Calculated properties

r²SCAN predicts that Li3CdGa [P2_1/m] has a density of electronic states at εF of 0.24 per eV per atom.
r²SCAN gives wurtzite LiBr [P6_3mc] a mean Li Bader volume of 3.9 Å3 and a mean Br Bader volume of 45.8 Å3.
r²SCAN gives ScP3O9 [Cc] a hole effective mass at 15 degrees from the direction perpendicular to the bc plane of 3.1 m_0, a hole band mass in a direction inclined at 15° to [001] of 6.2 m_0 and a mh* (∥ b) of 23 m_0.
r2SCAN+rVV10 predicts that Tl3Bi2SbTe6 [C2/m] has a volume per atom of 34.2 Å3/atom.
r²SCAN gives Y2IrCu [P4/mmm] a plasma frequency of 5.29 eV, a root mean square (RMS) electron velocity on the Fermi surface of 6.02 ×10⁵ m/s, a product of resistivity and mean free path of 11.0 ×10⁻¹⁶ Ω m², a plasma frequency along the direction where it is lowest of 5.08 eV, a largest principal plasma frequency of 5.40 eV and a ρλ product along the best axis of 10.9 ×10⁻¹⁶ Ω m².
r²SCAN predicts that Sr2MgAl3 [R-3m] has a nearest-neighbour Mg–Al distance of 2.98 Å and a nearest-neighbour Sr–Al distance of 3.48 Å.
r²SCAN predicts that MnFeSb [Pnma] has an enthalpy of formation of -0.04 eV per atom.
r²SCAN predicts that Sc5PtIn4 [P4/mmm] has a G of 36.5 GPa, a modulus of elasticity in tension of 94.9 GPa, a Poisson ratio of 0.30, a density ρ of 6.79 g/cm3, a bulk modulus of elasticity of 78.6 GPa and a universal anisotropic index of 1.5.
r2SCAN+U shifted to the HSE06 gap gives Sr4MnRuO8 [Cmmm] a RI (long-wavelength limit) of 2.25, an electronic dielectric constant of 5.06, a n at 589 nm of 2.40, a birefringence in the long-wavelength limit of 0.087, a Δn(589 nm) of 0.146 and a threshold energy for direct absorption of 1 per micrometer of 1.44 eV.
r2SCAN+rVV10 gives C34H38N4O2 [P-1] an effective mass of electrons of 7.00 m_0.
r²SCAN gives GaZr6N4 [Cmcm] a nearest-neighbour Zr–N distance of 2.21 Å and a nearest-neighbour Ga–Zr distance of 2.70 Å.
r²SCAN gives LaScMnGe2 [I-4m2] a density of electronic states at εF of 0.12 per eV per atom.
r2SCAN+rVV10 gives La2Ga2Te [R-3m] a density of electronic states at εF of 0.26 per eV per atom.
r2SCAN+rVV10 shifted to the HSE06 gap gives Tl2PtBrCl3 [Amm2] a theoretical blueshift of the absorption onset from the bandgap of 2.20 eV, a threshold energy for direct absorption of 10 per micrometer of 5.05 eV, a direct optical absorption coefficient α at λ = 589 nm of 0.00 per μm and a theoretical maximum power conversion efficiency of a 0.5 μm thick solar cell from direct absorption of 0.5 %.
r2SCAN+rVV10 gives Cs2KAt3 [P-3m1] a nearest-neighbour K–At distance of 3.64 Å and a nearest-neighbour Cs–At distance of 3.89 Å.
r²SCAN predicts that Ba2Mg12Au7 [P-6] has a number of 5p electrons per barium atom in filled states of 6.0, an EF-referenced center of mass of the occupied Ba 5p partial DOS of -13.77 eV, a number of 5d electrons per gold atom in filled states of 9.8 and an EF-referenced center of mass of the occupied Au 5d partial DOS of -5.02 eV.
r²SCAN gives Cu5AuGe2 [I4/mmm] a reflectivity at 450 nm of 47 %, a reflectivity at 550 nm of 59 %, a reflectivity at 633 nm of 82 % and a reflectivity at 650 nm of 84 %.
r²SCAN predicts that Y3Pt12Sn [P4/mmm] has a reflectivity at 450 nm of 65 %, a reflectivity at 550 nm of 57 %, a reflectivity at 633 nm of 52 % and a reflectivity at 650 nm of 52 %.
r²SCAN predicts that Zr6AgTe2 [P-62m] has a theoretical electronic band gap Eg with SOC included of 0.00 eV.
r²SCAN gives SrPd2SiAs [I4mm] a C11 of 168 GPa, a C12 of 47.9 GPa, a C13 of 78.1 GPa, a C33 of 153 GPa, a C44 of 52.9 GPa and a C66 of 29.2 GPa.
r²SCAN predicts that Ba3B6O11F2 [P2_1] has a mh* (∥ b) of 14 m_0 and a hole effective mass along the a axis of 15 m_0.
r²SCAN predicts that KRh2O4 [Pm] has a magnetic moment of 0.00 μB/atom.
r2SCAN+rVV10 predicts that BaSrMgRh [R3m] has a mean Bader charge on barium atoms of 0.82 e, a mean Bader charge on strontium atoms of 0.94 e, a mean Bader charge on magnesium atoms of 1.07 e and a mean Bader charge on rhodium atoms of -2.83 e.
r²SCAN gives La3CuGa [P2_1/m] a magnetic moment of 0.00 μB/atom.